According to rev-vdW-DF2, Ta(N(CH3)2)4 adsorbed on N-terminated ε-TaN(10-11) has a d(Ta_ads–N_surf), shortest of 2.49 Å, a shortest bond between an Ta atom of the adsorbate and an Ta atom of the surface of 3.07 Å, a d(N_ads–Ta_surf), shortest of 2.15 Å, a maximum Ta–N bond distance in the adsorbate of 2.46 Å and a maximum C–N bond distance in the adsorbate of 1.49 Å.